Formula  Symmetry  Method  Remark  Result
In₅As₃Se₃  No. 25  r²SCAN with spin–orbit coupling  The undoped crystal's own electrons and holes change the coefficient by 10 μV/K or more up to 10¹⁹ per cm³ at 600 K and up to 10¹⁹ at 900 K, and the second set's often at heavier doping and lower temperature too. Those values, of which some even have their sign reversed, hang on the gap, and on giving electrons and holes the same relaxation time. r2SCAN usually makes a gap too narrow. HSE06 gives these bands a gap of 0.85 eV  intrinsic conductivity normalised by the relaxation time τ at 300 K 0.00062 ×10¹⁸ per Ω m s; intrinsic conductivity normalised by the relaxation time τ at 600 K 0.087 ×10¹⁸ per Ω m s; intrinsic conductivity normalised by the relaxation time τ at 900 K 0.52 ×10¹⁸ per Ω m s
BiAgBaTe₃  No. 11  r²SCAN with spin–orbit coupling  The undoped crystal's own electrons and holes change the coefficient by 10 μV/K or more up to 10¹⁸ per cm³ at 300 K, up to 10¹⁹ at 600 K and up to 10²⁰ at 900 K, and the second set's often at heavier doping and lower temperature too. Those values, of which some even have their sign reversed, hang on the gap, and on giving electrons and holes the same relaxation time. r2SCAN usually makes a gap too narrow. HSE06 gives these bands a gap of 0.54 eV  σ/τ in the direction of maximum conductivity at zero doping and T = 300 K 0.032 ×10¹⁸ per Ω m s; σ/τ in the direction of maximum conductivity at zero doping and T = 600 K 1.2 ×10¹⁸ per Ω m s; σ/τ in the direction of maximum conductivity at zero doping and T = 900 K 4.5 ×10¹⁸ per Ω m s; undoped electrical conductivity normalised by relaxation time τ (second principal axis, 300 K) 0.0076 ×10¹⁸ per Ω m s; undoped electrical conductivity normalised by relaxation time τ (second principal axis, 600 K) 0.28 ×10¹⁸ per Ω m s; undoped electrical conductivity normalised by relaxation time τ (second principal axis, 900 K) 0.96 ×10¹⁸ per Ω m s
AgPSe  Pnma  r²SCAN with spin–orbit coupling  The undoped crystal's own electrons and holes change the coefficient by 10 μV/K or more up to 10²⁰ per cm³ at 300 K, up to 10²⁰ at 600 K and up to 10²¹ at 900 K, and the second set's often at heavier doping and lower temperature too. Those values, of which some even have their sign reversed, hang on the overlap, and on giving electrons and holes the same relaxation time. r2SCAN can close a real gap. HSE06 gives these bands a gap of 0.02 eV  intrinsic conductivity normalised by the relaxation time τ at 300 K 25 ×10¹⁸ per Ω m s; intrinsic conductivity normalised by the relaxation time τ at 600 K 31 ×10¹⁸ per Ω m s; intrinsic conductivity normalised by the relaxation time τ at 900 K 37 ×10¹⁸ per Ω m s
BiSr₃As  No. 59  HSE06 with spin–orbit coupling  -  ratio of a-axis electrical conductivity to relaxation time at 600 K without doping 0.00066 ×10¹⁸ per Ω m s; ratio of a-axis electrical conductivity to relaxation time at 900 K without doping 0.023 ×10¹⁸ per Ω m s; σ_bb/τ at zero doping and T = 600 K 0.00059 ×10¹⁸ per Ω m s; σ_bb/τ at zero doping and T = 900 K 0.020 ×10¹⁸ per Ω m s; conductivity-to-relaxation-time ratio (undoped, c direction, 600 K) 0.00043 ×10¹⁸ per Ω m s; conductivity-to-relaxation-time ratio (undoped, c direction, 900 K) 0.018 ×10¹⁸ per Ω m s
Sr₃GeN₃  No. 148  r²SCAN with spin–orbit coupling  The undoped crystal's own electrons and holes change the coefficient by 10 μV/K or more up to 10¹⁹ per cm³ at 600 K and up to 10²⁰ at 900 K, and the second set's often at heavier doping and lower temperature too. Those values, of which some even have their sign reversed, hang on the gap, and on giving electrons and holes the same relaxation time. r2SCAN usually makes a gap too narrow. HSE06 gives these bands a gap of 0.79 eV  intrinsic conductivity normalised by the relaxation time τ at 300 K 0.00070 ×10¹⁸ per Ω m s; intrinsic conductivity normalised by the relaxation time τ at 600 K 0.12 ×10¹⁸ per Ω m s; intrinsic conductivity normalised by the relaxation time τ at 900 K 0.77 ×10¹⁸ per Ω m s
Ag₂SrGeSe₄  No. 23  HSE06 with spin–orbit coupling  -  ratio of a-axis electrical conductivity to relaxation time at 600 K without doping 0.0031 ×10¹⁸ per Ω m s; ratio of a-axis electrical conductivity to relaxation time at 900 K without doping 0.063 ×10¹⁸ per Ω m s; σ_bb/τ at zero doping and T = 600 K 0.0024 ×10¹⁸ per Ω m s; σ_bb/τ at zero doping and T = 900 K 0.050 ×10¹⁸ per Ω m s; conductivity-to-relaxation-time ratio (undoped, c direction, 600 K) 0.0015 ×10¹⁸ per Ω m s; conductivity-to-relaxation-time ratio (undoped, c direction, 900 K) 0.031 ×10¹⁸ per Ω m s
Ca2GeS3  Immm  r²SCAN with spin–orbit coupling  -  ratio of a-axis electrical conductivity to relaxation time at 900 K without doping 5.7e-05 ×10¹⁸ per Ω m s; σ_bb/τ at zero doping and T = 900 K 0.0018 ×10¹⁸ per Ω m s; conductivity-to-relaxation-time ratio (undoped, c direction, 900 K) 1.5e-05 ×10¹⁸ per Ω m s
Al₂GeO  No. 122  r²SCAN with spin–orbit coupling  The undoped crystal's own electrons and holes change the coefficient by 10 μV/K or more up to 10²⁰ per cm³ at 300 K, up to 10²¹ at 600 K and up to 10²¹ at 900 K, and the second set's often at heavier doping and lower temperature too. Those values hang on the overlap, and on giving electrons and holes the same relaxation time. r2SCAN can close a real gap. HSE06 gives these bands no gap  intrinsic conductivity normalised by the relaxation time τ at 300 K 39 ×10¹⁸ per Ω m s; intrinsic conductivity normalised by the relaxation time τ at 600 K 42 ×10¹⁸ per Ω m s; intrinsic conductivity normalised by the relaxation time τ at 900 K 45 ×10¹⁸ per Ω m s
SrCaMgAs2  Cmc21  HSE06 with spin–orbit coupling  -  ratio of a-axis electrical conductivity to relaxation time at 900 K without doping 0.00065 ×10¹⁸ per Ω m s; σ_bb/τ at zero doping and T = 900 K 0.00018 ×10¹⁸ per Ω m s; conductivity-to-relaxation-time ratio (undoped, c direction, 900 K) 0.00043 ×10¹⁸ per Ω m s
In₂MgSe₂S₂  No. 166  r²SCAN with spin–orbit coupling  -  intrinsic conductivity normalised by the relaxation time τ at 900 K 0.00048 ×10¹⁸ per Ω m s
Ag₃CsS₂  No. 12  r²SCAN with spin–orbit coupling  The undoped crystal's own electrons and holes change the coefficient by 10 μV/K or more up to 10¹⁸ per cm³ at 600 K and up to 10¹⁹ at 900 K, and the second set's often at heavier doping and lower temperature too. Those values, of which some even have their sign reversed, hang on the gap, and on giving electrons and holes the same relaxation time. r2SCAN usually makes a gap too narrow. HSE06 gives these bands a gap of 1.31 eV  σ/τ in the direction of maximum conductivity at zero doping and T = 600 K 0.0070 ×10¹⁸ per Ω m s; σ/τ in the direction of maximum conductivity at zero doping and T = 900 K 0.12 ×10¹⁸ per Ω m s; undoped electrical conductivity normalised by relaxation time τ (second principal axis, 600 K) 0.0042 ×10¹⁸ per Ω m s; undoped electrical conductivity normalised by relaxation time τ (second principal axis, 900 K) 0.077 ×10¹⁸ per Ω m s; undoped σ/τ along the least conducting axis at 600 K 0.0038 ×10¹⁸ per Ω m s; undoped σ/τ along the least conducting axis at 900 K 0.069 ×10¹⁸ per Ω m s
ZnHg₂S₃  No. 36  HSE06 with spin–orbit coupling  -  ratio of a-axis electrical conductivity to relaxation time at 900 K without doping 0.0025 ×10¹⁸ per Ω m s; σ_bb/τ at zero doping and T = 900 K 0.0025 ×10¹⁸ per Ω m s; conductivity-to-relaxation-time ratio (undoped, c direction, 900 K) 0.0025 ×10¹⁸ per Ω m s
ZnCd₄Se₅  No. 160  r²SCAN with spin–orbit coupling  The undoped crystal's own electrons and holes change the coefficient by 10 μV/K or more up to 10¹⁸ per cm³ at 900 K, and the second set's often at heavier doping and lower temperature too. Those values hang on the gap, and on giving electrons and holes the same relaxation time. r2SCAN usually makes a gap too narrow. HSE06 gives these bands a gap of 1.45 eV  ratio of a-axis electrical conductivity to relaxation time at 600 K without doping 0.00024 ×10¹⁸ per Ω m s; ratio of a-axis electrical conductivity to relaxation time at 900 K without doping 0.011 ×10¹⁸ per Ω m s; conductivity-to-relaxation-time ratio (undoped, c direction, 600 K) 0.00021 ×10¹⁸ per Ω m s; conductivity-to-relaxation-time ratio (undoped, c direction, 900 K) 0.0099 ×10¹⁸ per Ω m s
Al₂BaSi₂  No. 62  HSE06 with spin–orbit coupling  -  ratio of a-axis electrical conductivity to relaxation time at 300 K without doping 11 ×10¹⁸ per Ω m s; ratio of a-axis electrical conductivity to relaxation time at 600 K without doping 13 ×10¹⁸ per Ω m s; ratio of a-axis electrical conductivity to relaxation time at 900 K without doping 15 ×10¹⁸ per Ω m s; σ_bb/τ at zero doping and T = 300 K 23 ×10¹⁸ per Ω m s; σ_bb/τ at zero doping and T = 600 K 29 ×10¹⁸ per Ω m s; σ_bb/τ at zero doping and T = 900 K 36 ×10¹⁸ per Ω m s
tungsten diphosphide  No. 36  HSE06 with spin–orbit coupling  -  ratio of a-axis electrical conductivity to relaxation time at 300 K without doping 100 ×10¹⁸ per Ω m s; ratio of a-axis electrical conductivity to relaxation time at 600 K without doping 100 ×10¹⁸ per Ω m s; ratio of a-axis electrical conductivity to relaxation time at 900 K without doping 110 ×10¹⁸ per Ω m s; σ_bb/τ at zero doping and T = 300 K 66 ×10¹⁸ per Ω m s; σ_bb/τ at zero doping and T = 600 K 66 ×10¹⁸ per Ω m s; σ_bb/τ at zero doping and T = 900 K 69 ×10¹⁸ per Ω m s
CuBaAs  No. 194  HSE06 with spin–orbit coupling  -  ratio of a-axis electrical conductivity to relaxation time at 300 K without doping 0.25 ×10¹⁸ per Ω m s; ratio of a-axis electrical conductivity to relaxation time at 600 K without doping 1.7 ×10¹⁸ per Ω m s; ratio of a-axis electrical conductivity to relaxation time at 900 K without doping 4.4 ×10¹⁸ per Ω m s; conductivity-to-relaxation-time ratio (undoped, c direction, 300 K) 0.081 ×10¹⁸ per Ω m s; conductivity-to-relaxation-time ratio (undoped, c direction, 600 K) 0.62 ×10¹⁸ per Ω m s; conductivity-to-relaxation-time ratio (undoped, c direction, 900 K) 1.6 ×10¹⁸ per Ω m s
YSbSe₃  No. 11  r²SCAN with spin–orbit coupling  The undoped crystal's own electrons and holes change the coefficient by 10 μV/K or more up to 10¹⁸ per cm³ at 900 K, and the second set's often at heavier doping and lower temperature too. Those values hang on the gap, and on giving electrons and holes the same relaxation time. r2SCAN usually makes a gap too narrow. HSE06 gives these bands a gap of 1.27 eV  σ/τ in the direction of maximum conductivity at zero doping and T = 600 K 0.00049 ×10¹⁸ per Ω m s; σ/τ in the direction of maximum conductivity at zero doping and T = 900 K 0.023 ×10¹⁸ per Ω m s; undoped electrical conductivity normalised by relaxation time τ (second principal axis, 600 K) 0.00034 ×10¹⁸ per Ω m s; undoped electrical conductivity normalised by relaxation time τ (second principal axis, 900 K) 0.014 ×10¹⁸ per Ω m s; undoped σ/τ along the least conducting axis at 600 K 0.00011 ×10¹⁸ per Ω m s; undoped σ/τ along the least conducting axis at 900 K 0.0040 ×10¹⁸ per Ω m s
YPSe₃S  No. 2  r²SCAN with spin–orbit coupling  -  σ/τ in the direction of maximum conductivity at zero doping and T = 900 K 0.00031 ×10¹⁸ per Ω m s; undoped electrical conductivity normalised by relaxation time τ (second principal axis, 900 K) 0.00012 ×10¹⁸ per Ω m s; undoped σ/τ along the least conducting axis at 900 K 5.5e-05 ×10¹⁸ per Ω m s
Cu₂B₂SeS₃  No. 5  r²SCAN with spin–orbit coupling  -  σ/τ in the direction of maximum conductivity at zero doping and T = 900 K 0.00011 ×10¹⁸ per Ω m s; undoped electrical conductivity normalised by relaxation time τ (second principal axis, 900 K) 9.3e-05 ×10¹⁸ per Ω m s; undoped σ/τ along the least conducting axis at 900 K 7e-05 ×10¹⁸ per Ω m s
stannite CdAg₂GeSe₄  No. 121  HSE06 with spin–orbit coupling  -  intrinsic conductivity normalised by the relaxation time τ at 600 K 0.0011 ×10¹⁸ per Ω m s; intrinsic conductivity normalised by the relaxation time τ at 900 K 0.034 ×10¹⁸ per Ω m s
Mg₂CaSbAs  No. 156  r²SCAN with spin–orbit coupling  The undoped crystal's own electrons and holes change the coefficient by 10 μV/K or more up to 10¹⁸ per cm³ at 900 K, and the second set's often at heavier doping and lower temperature too. Those values hang on the gap, and on giving electrons and holes the same relaxation time. r2SCAN usually makes a gap too narrow. HSE06 gives these bands a gap of 1.36 eV  ratio of a-axis electrical conductivity to relaxation time at 600 K without doping 0.00010 ×10¹⁸ per Ω m s; ratio of a-axis electrical conductivity to relaxation time at 900 K without doping 0.0091 ×10¹⁸ per Ω m s; conductivity-to-relaxation-time ratio (undoped, c direction, 600 K) 3.2e-05 ×10¹⁸ per Ω m s; conductivity-to-relaxation-time ratio (undoped, c direction, 900 K) 0.0031 ×10¹⁸ per Ω m s
Ag₂TeS  No. 36  HSE06 with spin–orbit coupling  -  conductivity-to-relaxation-time ratio (undoped, c direction, 300 K) 5.4 ×10¹⁸ per Ω m s; conductivity-to-relaxation-time ratio (undoped, c direction, 600 K) 7.3 ×10¹⁸ per Ω m s; conductivity-to-relaxation-time ratio (undoped, c direction, 900 K) 10 ×10¹⁸ per Ω m s
Ge₂AsS₂  No. 12  r²SCAN with spin–orbit coupling  The undoped crystal's own electrons and holes change the coefficient by 10 μV/K or more up to 10²¹ per cm³ at 300 K, up to 10²¹ at 600 K and up to 10²¹ at 900 K, and the second set's often at heavier doping and lower temperature too. Those values hang on the overlap, and on giving electrons and holes the same relaxation time. r2SCAN can close a real gap. HSE06 gives these bands no gap  σ/τ in the direction of maximum conductivity at zero doping and T = 300 K 230 ×10¹⁸ per Ω m s; σ/τ in the direction of maximum conductivity at zero doping and T = 600 K 230 ×10¹⁸ per Ω m s; σ/τ in the direction of maximum conductivity at zero doping and T = 900 K 220 ×10¹⁸ per Ω m s; undoped electrical conductivity normalised by relaxation time τ (second principal axis, 300 K) 130 ×10¹⁸ per Ω m s; undoped electrical conductivity normalised by relaxation time τ (second principal axis, 600 K) 130 ×10¹⁸ per Ω m s; undoped electrical conductivity normalised by relaxation time τ (second principal axis, 900 K) 130 ×10¹⁸ per Ω m s
Be₂MgAs₂  No. 164  HSE06 with spin–orbit coupling  -  ratio of a-axis electrical conductivity to relaxation time at 600 K without doping 0.0011 ×10¹⁸ per Ω m s; ratio of a-axis electrical conductivity to relaxation time at 900 K without doping 0.031 ×10¹⁸ per Ω m s; conductivity-to-relaxation-time ratio (undoped, c direction, 600 K) 0.0011 ×10¹⁸ per Ω m s; conductivity-to-relaxation-time ratio (undoped, c direction, 900 K) 0.032 ×10¹⁸ per Ω m s